DFT results

Task: estimate the hybrid DFT (HSE06) result for Nb on Si's site in alpha-quartz SiO2 (space group P3221) (charge 0, spin 1/2, about C2 symmetry, nucleus: O with 1 Si at 1.61 Å and 1 Nb at 1.89 Å, 1.89 Å from the atom with the most spin, mean of 2 alike).
Answer: ¹⁷O A$_{iso}$ 2.06 MHz, ¹⁷O dipolar hyperfine coupling T (A∥ = a$_{iso}$ + 2T) -7.26 MHz, ¹⁷O quadrupole coupling constant -3.08 MHz, asymmetry of the EFG tensor 0.67, atomic spin population (Voronoi partitioning) 0.054 electrons and l = 1 component of the spin population in the atom's PAW sphere 0.021 electrons

Task: estimate the CCSD(T)//ωB97X-D3(BJ) result for the WOF$_3$ + HF abstraction channel of the gas-phase H + WOF$_4$ reaction (remark: the same calculation in ωB97M-V missed its lab check on transition metals' reaction enthalpies; strong spin-orbit coupling is left out).
Answer: ΔH$_{rxn}$ at 298 K -26.5 kJ mol⁻¹

Q: What does r²SCAN-D4//PBE0-D3(BJ) give for the gas-phase reaction ZnMe(NEt2) → ZnMe + NEt2 (remark: not checked against measurements)?
A: The ΔH$_{diss}$(298 K) of the bond is 279.5 kJ mol⁻¹.

Task: estimate the optB88-vdW//rev-vdW-DF2 result for cyclo-C(CH$_3$)CH$_2$CH$_2$CH$_2$CH adsorbed on Ir(211) (remark: the same calculation in rev-vdW-DF2 missed its lab check).
Answer: adsorption energy E$_{ads}$ (negative = bound) -2.19 eV and E$_f$ (vs. CH$_4$(g), H$_2$(g)) 3.06 eV

Q: What does DFT (r2SCAN) give for an O atom (bonded to 3 In and 1 Ga; 3.78 Å from the defect) at an O vacancy (charge +2; the missing O was bonded to 3 In; nearest metals In at 2.3 Å, In at 2.4 Å, In at 2.5 Å, In at 2.8 Å and Ga at 3.7 Å) in amorphous ternary oxide containing indium and gallium in a mole ratio of 3 to 1 (remark: such values missed their lab check; a learned potential made the glass)?
A: The ¹⁷O C_Q is 1.45 MHz and the asymmetry η$_Q$ of the quadrupole coupling tensor is 0.49.

Q: What does DFT (r2SCAN) give for S substituting for Rh at the Σ3 (111)[1-10] symmetric tilt grain boundary in CsCl-type RhAl (substituting on the most compressed Rh site, one solute atom per 0.61 nm²) (remark: not checked against measurements; the solute relaxes over 1 Å off that site)?
A: The E$_{seg}$ vs. substitutional solute in bulk RhAl (E$_{seg}$ < 0: segregation favored) is -1.87 eV.

Q: What does PBE0-D3(BJ)//ωB97X-D3(BJ) give for ion-pair production in the gas phase (e + SnCl$_2$(CO) → SnCl(CO)⁺ + Cl⁻ + e) (remark: not checked against measurements)?
A: The thermodynamic energy threshold E$_{thr}$ at 0 K is 7.26 eV.

Task: estimate the r²SCAN+rVV10 result for monoclinic (P21/c) ZrO2 with Ga on 12.5% of the cation sites and compensating vacancies on 3.12% of the O sites (clamped to the polar phase's (001) plane at -2% biaxial strain, in its own lowest orientation, one quasi-random Zr28Ga4O62 cell) (remark: not checked against measurements).
Answer: average clamped static dielectric constant 19.1, strain-clamped static relative permittivity normal to the film, longest cell axis out of plane and unique twofold axis in plane 17.0, mean optical dielectric constant 4.81, lowest principal low-frequency permittivity at constant strain, electronic plus ionic 16.7, ε$_2$^S (static, ε$_1$^S ≤ ε$_2$^S ≤ ε$_3$^S, principal values) 19.6 and largest principal static dielectric constant at fixed strain 20.9

Q: What does PBEsol ΔSCF on r²SCAN geometries give for N on a lattice site in diamond cubic silicon (charge -1, atom: Si with 3 Si at 2.32 to 2.33 Å, 3.1 Å from the defect) (remark: such values missed their lab check; one k-point can split like atoms by about 0.3 eV; the frozen core may make Si's shifts 10 to 20% too large)?
A: The ΔBE(Si 2p) vs. defect-free bulk is -1.15 eV.

Task: estimate the r²SCAN+rVV10//rev-vdW-DF2 result for BCl2 adsorbed on Rh(111) (remark: the same calculation in rev-vdW-DF2 missed its lab check; the slab's lower magnetic state isn't used).
Answer: formation energy referenced to gas-phase HCl, BH$_3$ and H$_2$ -3.53 eV

Q: What does HSE06 on r²SCAN geometries give for a Ga atom (bonded to 5 O; 3.76 Å from the defect) at interstitial H (charge +1; as a hydroxyl; nearest metals Zn at 2.5 Å, Zn at 2.5 Å, Zn at 2.7 Å, Zn at 2.9 Å and Zn at 3.2 Å) in amorphous ternary oxide containing gallium and zinc in a mole ratio of 1 to 2 (remark: such values missed their lab check; a learned potential made the glass; includes a lasting rearrangement of the glass)?
A: The C_Q (e²qQ/h) of ⁷¹Ga is -11.1 MHz.

Task: estimate the DFT (r2SCAN) result for vacancy-compensated In-doped Pca2₁ ZrO$_2$, In on 6.25% of cation sites and vacancies on 1.56% of O sites ((111) film with ε$_{xx}$ = ε$_{yy}$ = 0% in the film plane, one quasirandom Zr$_{30}$In$_2$O$_{63}$ supercell, monodomain, index 1 for the long axis, index 3 for the polarization direction relative to fluorite) (remark: not checked against measurements).
Answer: piezoelectric constant e$_{33}$ -1.27 C/m², piezoelectric constant e$_{31}$ -1.74 C/m², piezoelectric constant e$_{32}$ -1.63 C/m², piezoelectric constant e$_{15}$ -0.21 C/m² and piezoelectric constant e$_{24}$ 0.69 C/m²

Q: What does LAK on r²SCAN geometries give for a Zn atom (bonded to 4 O; 3.04 Å from the defect) at an O vacancy (charge +2; the missing O was bonded to 1 Ga and 2 Zn; nearest metals Ga at 1.9 Å, Zn at 2.9 Å, Ga at 2.9 Å, Zn at 3.0 Å and Zn at 3.1 Å) in amorphous ternary oxide containing gallium and zinc in a mole ratio of 2 to 1 (remark: such values missed their lab check; a learned potential made the glass)?
A: The ⁶⁷Zn quadrupole coupling constant (C_Q) is 25.9 MHz.

Q: What does DFT-PBEsol give for Ta$_{45}$Si$_{30}$N$_{25}$ (amorphous) (melt-and-quench method) (remark: a learned potential made the glass)?
A: The volumetric mass density is 11.1 g cm⁻³.

Task: estimate the transition-state theory with Eckart tunneling on CCSD(T)//ωB97X-D3(BJ) result for the homogeneous gas reaction in which RhCl(CO)$_2$ oxidatively adds SiH$_4$ to afford RhH(SiH$_3$)Cl(CO)$_2$ (remark: the same calculation in ωB97M-V missed its lab check on rates; in ωB97M-V at 300 °C it's limited by collisions, so only an upper bound; a lower saddle may exist; overstated, as the saddle lies below the reactants; may be far slower at low pressure; its basis overbinds saddles with such heavy atoms, so the barrier is probably too low).
Answer: base-10 logarithm of the limiting high-pressure rate constant k$_∞$ in cm³ molecule⁻¹ s⁻¹ at 100 °C -9.4, base-10 logarithm of the limiting high-pressure rate constant k$_∞$ in cm³ molecule⁻¹ s⁻¹ at 200 °C -9.3, base-10 logarithm of the limiting high-pressure rate constant k$_∞$ in cm³ molecule⁻¹ s⁻¹ at 300 °C -9.3 and base-10 logarithm of the limiting high-pressure rate constant k$_∞$ in cm³ molecule⁻¹ s⁻¹ at 400 °C -9.3

Q: What does B3LYP-D4/C-PCM with no outer waters give for aqueous [Zn(OH)4]²⁻ (tetrahedral, singlet)?
A: The shortest Zn–O(hydroxo) bond distance is 1.993 angstrom and the longest Zn–O(hydroxide) bond length is 1.999 angstrom.